Calculated properties

formula	case	method	remark	areal density of Sc(film)–Mo(electrode) contacts [per nm²]	d_min(Sc_film–Mo_electrode) [Å]	average length of interfacial contacts between Sc atoms of the film and Mo atoms of the electrode [Å]	areal density of Al(film)–Mo(electrode) contacts [per nm²]	d_min(Al_film–Mo_electrode) [Å]	average length of interfacial contacts between Al atoms of the film and Mo atoms of the electrode [Å]
a shorted capacitor of wurtzite Al0.86Sc0.14N (0001) between Mo-ended MoN(0001) electrodes	8 cation planes thick, ordered alloy with zigzag chains of the rarer cation, NiAs-type MoN strained to fit the film, abrupt single-domain model, at the interface that the polarization points toward	r2SCAN+rVV10	not checked against measurements	11.5	2.75	3.62	24.6	2.81	3.02